With r²SCAN, we obtain for ScAu₈Al₂ (C2/m) a density of states at the Fermi level with spin-orbit coupling of 0.25 per eV per atom.